Computed values

formula; method; remark; valence-band offset (film minus the substrate) [eV]; conduction-band offset (film minus the substrate) [eV]
RbTmO₂ (0001) (R-3m) on a BaSiF₆ (11-20) (R-3m) substrate; r²SCAN+rVV10 with HSE06 band edges; 4f levels left out; 7.97; 2.77
C (111) (Fd-3m) on a BaSi₂O₅ (100) (Pnma) substrate; r²SCAN+rVV10 with HSE06 band edges; -; 0.16; -1.22
CuBSe₂ (103) (I-42d) on a RuP₂ (001) (Pnnm) substrate; r²SCAN+rVV10 with HSE06 band edges; -; -0.25; 1.05
I-42d AgInTe2(110) on I-42d AgGaTe2(110); r²SCAN+rVV10; not checked against measurements; -0.01; -0.24
AlF₃ (11-20) (R-3c) on a BaTiO₃ (110) (P4mm) substrate; r²SCAN+rVV10 with HSE06 band edges; -; -3.68; 3.78
CdSe (10-10) (P6₃mc) on a WS₂ (0001) (P6₃/mmc) substrate; r²SCAN+rVV10 with HSE06 band edges; -; -0.60; -0.65
ZnSiAs₂ (110) (I-42d) on a ZnS (110) (F-43m) substrate; r²SCAN+rVV10 with dielectric-dependent hybrid r²SCAN band edges; not checked against measurements; 1.84; -0.35
CdZnTe₂ (100) (P-4m2) [zincblende (110)] on an OsSb₂ (110) (Pnnm) substrate; r²SCAN+rVV10 with HSE06 band edges; -; 0.27; 0.92